Formula; Space group; Theory; Softest optical mode frequency at the Γ point (r2SCAN, negative for an unstable mode) [cm⁻¹]; Highest zone-centre mode frequency from r²SCAN, neglecting LO–TO splitting [cm⁻¹]; Lowest cell-doubling phonon frequency (r2SCAN, negative if imaginary) [cm⁻¹]; Wavenumber of the largest imaginary mode at the r²SCAN level (written as negative, 0 if absent) [cm⁻¹]; Maximum phonon frequency (r2SCAN) [cm⁻¹]; ⟨ω_ph⟩ (r2SCAN) [cm⁻¹]
Ba₃Ta₂O₇; I4/mmm, #139; r2SCAN, harmonic; 66; 555; 31; 0; 697; 283